PBEsol predicts that Ca2CdIn (No. 225) has a mean atomic volume of 27 Å³ per atom.
r²SCAN+rVV10 gives MgSn2F6 (No. 156) a mean atomic volume of 15 Å³ per atom.
PBEsol predicts that Sr2N (strontium subnitride) (No. 166) has a mean atomic volume of 29 Å³ per atom.
r²SCAN+rVV10 gives Cs4AuBi3 (No. 4) a mean atomic volume of 47 Å³ per atom.